DFT results

According to r2SCAN+rVV10, the (310) face of perovskite InBiO$_{3}$ (space group Pna2$_{1}$) has a surface formation energy of 1.07 J/m².

At the HSE06 level, Zr$_{8}$Ge$_{7}$WO$_{32}$ (space group I$\bar{4}$) shows a computed band gap of 2.16 eV.

At the r2SCAN level, CdSnO3 (space group Pnma) shows a volume per atom of 12.1 A^3/atom.

At the r2SCANh level, Zn8Fe4SbO4(PO4)7 (space group P1) shows a formation energy of -2.04 eV per atom.

At the r2SCAN+U+rVV10 level, FeLi$_{2}$Cl$_{4}$ (space group Imma) shows a computed band gap of 3.37 eV.

According to r2SCAN, HfMgSc$_{2}$ (space group P$\bar{6}$m2) has a formation energy of 0.03 eV per atom.

At the r2SCAN+U+rVV10 level, the (110) face of CaCl2-type PtO$_{2}$ shows a work function of 7.05 eV.

At the r2SCAN level, a neutral zinc vacancy in ZnNaP (space group P6$_{3}$/mmc) shows a total magnetic moment change ΔM upon vacancy formation of 0.00 μ_B.

According to RPBE, Sb$_{8}$Te$_{3}$ (space group R$\bar{3}$m) (remark: on (0001)) has a RPBE electric double-layer capacitance of 11.3 μF/cm² and a RPBE potential of zero charge U$_{PZC}$ of -0.58 V.

According to r2SCAN+rVV10, Nb2GaC MAX phase (space group P63/mmc) has a magnetization M of 0.00 μB per atom.

At the r2SCAN+rVV10 level, a neutral tellurium vacancy in InGeTe (space group R$\bar{3}$m) (Te-rich) shows a ΔE$_{f}$ of 1.92 eV.

According to the study of adsorption in HSE06+D4 (starting from r2SCAN's structures), the (11$\bar{2}$0) face of BiYBa$_{2}$O$_{6}$ (space group R$\bar{3}$) has a H adsorption energy (HSE06+D4) of -2.13 eV.

At the HSE06 level, Ruddlesden-Popper ZrSr$_{2}$O$_{4}$ shows a computed band gap of 4.73 eV.

According to HSE06, Ba2ZnWO6 (space group Fm-3m) has a computed band gap of 4.59 eV.

According to r2SCAN, Ir$_{2}$Y$_{5}$O$_{12}$ (space group C2/m) has a volume per atom of 13.2 A^3/atom.

At the r2SCANh level, Bi16Sc15SbO48 (space group R3) shows a formation energy of -2.44 eV per atom.

At the r2SCAN+rVV10 level, the (11$\bar{2}$3) face of Cu$_{5}$Ge (space group R32) shows a surface formation energy of 1.60 J/m².

At the r2SCAN+rVV10 level, HgMg$_{2}$Te$_{3}$ (space group Cc) shows a rigidity modulus of 13 GPa and an elastic modulus of 35 GPa.

According to RPBE, the (001) surface of Mn3Co3Ga2 (space group Pmmm) has a RPBE-calculated hydrogen adsorption energy ΔE_H* of -0.44 eV, a RPBE-calculated chlorine adsorption energy ΔE_Cl* of -1.55 eV and a DFT-RPBE ΔΔE_ads(H − Cl) of 1.11 eV.

According to r2SCAN, Pd$_{2}$Lu$_{7}$Te$_{2}$ (space group Imm2) has a magnetization M of 0.00 μB per atom.

At the r2SCAN level, Ga$_{2}$PtCa (space group Cmcm) shows a mass per unit volume of 8.15 g/cm^3, a decomposition energy ΔE$_{d}$ (compound minus competing phases) of -9 meV/atom, a cohesive energy (E$_{coh}$) of 4.21 eV per atom and a N(E$_{F}$) of 0.41 per eV per atom.

At the r2SCAN+rVV10 level, V$_{2}$Lu$_{2}$O$_{7}$ (space group C2/m) shows a rigidity modulus of 46 GPa and an elastic modulus of 124 GPa.

According to r2SCAN, the (103) face of Ni$_{5}$YB$_{2}$ (space group Immm) (remark: on (103), with the saddle 0.67 eV below the gas) has a H$_{2}$S dissociation barrier starting from the gas-phase molecule at the r2SCAN level of 0.00 eV.

According to r2SCAN, WNb$_{12}$Bi$_{3}$O$_{36}$ (space group P1) has a bulk modulus of 82 GPa.

At the r2SCAN level, WTc2P12 (space group C2/c) shows a volume per atom of 15.4 A^3/atom.

According to PBEsol, interstitial C in Ca5Ni2Sb (space group I4/mcm) has an E$_{bind}$ (single C interstitial) of -0.07 eV, a partial atomic volume of a single added C atom of 9.3 Å^3 and a Δμ$_{tot}$ of the cell upon incorporation of a single C atom of 0.00 μ_B.

According to r2SCAN+rVV10, Zr$_{5}$N$_{6}$ (space group C2/m) has a bulk modulus of 224 GPa.

According to r2SCAN, chlorine in an interstitial position in Sc$_{5}$As$_{4}$Te (space group Immm) has an E$_{bind}$ (single Cl interstitial) of -1.84 eV, a partial atomic volume of a single added Cl atom of 30.1 Å^3 and a Δμ$_{tot}$ of the cell upon incorporation of a single Cl atom of 0.00 μ_B.

According to r2SCAN, bromine in an interstitial position in Ge$_{3}$Si$_{13}$ (space group P1) has a partial atomic volume of a single added Br atom of 23.3 Å^3 and a Δμ$_{tot}$ of the cell upon incorporation of a single Br atom of 0.00 μ_B.

According to HSE06, NbTiPmO$_{6}$ (space group P312) (remark: 4f levels left out) has a computed smallest valence-to-conduction band separation at the same k-point of 5.09 eV and a computed band gap with SOC of 5.09 eV.

At the r2SCAN+U level, Fe4Ti2O9 (space group Cc) shows a volume per atom of 10.4 A^3/atom.

According to G0W0 with spin-orbit coupling, BaCO$_{3}$ (space group R3m) has a computed band gap of 7.73 eV.